Simulation summary

the gas-phase ligand exchange NbBr5 + SiCl4 → NbBr4Cl + SiBrCl3 was studied in ωB97X-D3(BJ), where its entropy of reaction at 298 K and 1 bar equals 18.8 J/(mol K) and its reaction zero-point energy change ΔE_ZPE equals -0.2 kJ mol⁻¹.

the vapor-phase ligand metathesis of GeCl4 with GeH4 giving GeHCl3 and GeH3Cl was studied in ωB97X-D3(BJ), where its entropy of reaction at 298 K and 1 bar equals 28.0 J/(mol K) and its reaction zero-point energy change ΔE_ZPE equals 4.1 kJ mol⁻¹.

Within ωB97X-D3(BJ), the gas-phase ligand exchange Ta(CH3)4Cl + Al(CH3)3 → Ta(CH3)5 + Al(CH3)2Cl is found to have an entropy of reaction at 298 K and 1 bar of -1.8 J/(mol K) and a reaction zero-point energy change ΔE_ZPE of 0.9 kJ mol⁻¹.

Within ωB97X-D3(BJ), the vapor-phase ligand metathesis of GaH(CH3)2 with AlH3 giving GaH2(CH3) and AlH2(CH3) is found to have an entropy of reaction at 298 K and 1 bar of 20.7 J/(mol K) and a reaction zero-point energy change ΔE_ZPE of 0.6 kJ mol⁻¹.

Within ωB97X-D3(BJ), the gas-phase reaction MoH2Cp2 + Si(OH)(CH3)(OSiH3)2 → MoH(OSi(CH3)(OSiH3)2)Cp2 + H2 (second reactant: a molecular model of a silanol beside a methyl; surface modeled: a low-k organosilicate) is found to have an entropy of reaction at 298 K and 1 bar of -93.6 J/(mol K) and a reaction zero-point energy change ΔE_ZPE of -13.5 kJ mol⁻¹.

the reaction of Ni(tmeda)Cl2 with Cl in the gas phase to form Ni(CH3N(CH3)CH2CHN(CH3)CH3)Cl2 + HCl (tmeda: tetramethylethylenediamine) was studied in ωB97X-D3(BJ) (remark: spin-contaminated), where its entropy of reaction at 298 K and 1 bar equals 39.8 J/(mol K) and its reaction zero-point energy change ΔE_ZPE equals -18.6 kJ mol⁻¹.

the homogeneous gas-phase protolytic reaction between MoO2BrI and HI producing MoO2I2 and HBr was studied in ωB97X-D3(BJ), where its entropy of reaction at 298 K and 1 bar equals -6.4 J/(mol K) and its reaction zero-point energy change ΔE_ZPE equals 1.3 kJ mol⁻¹.

the vapor-phase ligand metathesis of Pt(CH3)2(CO)2 with SiCl(CH3)3 giving Pt(CH3)Cl(CO)2 and Si(CH3)4 was studied in ωB97X-D3(BJ), where its entropy of reaction at 298 K and 1 bar equals -14.4 J/(mol K) and its reaction zero-point energy change ΔE_ZPE equals -0.4 kJ mol⁻¹.

Within ωB97X-D3(BJ), the homogeneous gas-phase protolytic reaction between ScBr2Cl and HCl producing ScBrCl2 and HBr is found to have an entropy of reaction at 298 K and 1 bar of 2.4 J/(mol K) and a reaction zero-point energy change ΔE_ZPE of -1.0 kJ mol⁻¹.

Within ωB97X-D3(BJ), the gas-phase abstraction WO2Cl2 + GeH3 → WO2Cl + GeH3Cl is found to have an entropy of reaction at 298 K and 1 bar of 18.5 J/(mol K) and a reaction zero-point energy change ΔE_ZPE of 6.0 kJ mol⁻¹.

the gas-phase reaction LaCp2(SMe) → LaCp2 + SMe was studied in PBE0-D3(BJ) (remark: not checked against measurements), where its reaction entropy at 298 K and 1 bar equals 168 J/(mol K).

the homogeneous gas reaction Nb(CH3O)5 + OH → Nb(CH3O)4(HCHO) + H2O (abstraction route) was studied in ωB97X-D3(BJ), where its entropy of reaction at 298 K and 1 bar equals 14.7 J/(mol K) and its reaction zero-point energy change ΔE_ZPE equals -5.3 kJ mol⁻¹.

the homogeneous gas-phase protolytic reaction between ZrCl2F2 and HF producing ZrClF3 and HCl was studied in ωB97X-D3(BJ), where its entropy of reaction at 298 K and 1 bar equals -0.7 J/(mol K) and its reaction zero-point energy change ΔE_ZPE equals -4.5 kJ mol⁻¹.

the homogeneous gas-phase protolytic reaction between SiHCl2OH and H2O producing SiHCl(OH)2 and HCl was studied in ωB97X-D3(BJ), where its entropy of reaction at 298 K and 1 bar equals 1.6 J/(mol K) and its reaction zero-point energy change ΔE_ZPE equals -5.6 kJ mol⁻¹.

the gas-phase ligand exchange Al(C2H5)F2 + Zn(C2H5)2 → Al(C2H5)2F + Zn(C2H5)F was studied in ωB97X-D3(BJ), where its entropy of reaction at 298 K and 1 bar equals -1.5 J/(mol K) and its reaction zero-point energy change ΔE_ZPE equals -0.8 kJ mol⁻¹.

Within ωB97X-D3(BJ), the gas-phase reaction MoH2Cp2 + Si(OCH3)(OSiH3)3 → MoH2(CH3O)Cp + Si(OSiH3)3(cyclo[CHCHCHCHCH]) (second reactant: a molecular model of a methoxy group; surface modeled: silica) is found to have an entropy of reaction at 298 K and 1 bar of 12.1 J/(mol K) and a reaction zero-point energy change ΔE_ZPE of -6.6 kJ mol⁻¹.